DFT results

Ca3MgTe8 (space group R-3) was studied in r²SCAN (remark: doubtful), where its me* equals 1.19 m_e. ordered Na2Se0.25S0.75 (space group Pm-3m, #221) was studied in WC, where its me* equals 0.27 m_e. Within GLLB-SC, ordered Mg0.5Zn0.5F2 (space group I41md, #109) is found to have a me* of 0.59 m_e. Within LDA, ordered GeS0.5Se0.25Te0.25 (space group Pm, #6) (remark: doubtful: the gap is so narrow that the bands may be inverted) is found to have a me* of 0.15 m_e. Within PBE, ordered LiTa0.5Nb0.5O3 (space group Amm2, #38) (remark: doubtful) is found to have a me* of 2.72 m_e. Within PBE, potassium oxide (space group P-3, #147) is found to have a me* of 0.38 m_e. Rb4F2BrCl (space group P4/m, #83) was studied in PBE, where its me* equals 0.43 m_e. ordered CuIn0.5Al0.5O2 (space group C2/m, #12) was studied in PBE, where its me* equals 0.53 m_e. Cs2Pt3S4 (space group Fmmm, #69) was studied in RPBE (remark: doubtful: it relaxed to a cell whose proportions differ from the given one's by over 8%), where its me* equals 1.22 m_e. ZrGe2Si3O12 (space group P1) was studied in r²SCAN, where its me* equals 0.59 m_e. ordered In0.5Al0.5P0.75As0.25 (space group Cm, #8) was studied in PBEsol, where its me* equals 0.09 m_e. Si3GeO8 (space group P2) was studied in r²SCAN, where its me* equals 0.44 m_e.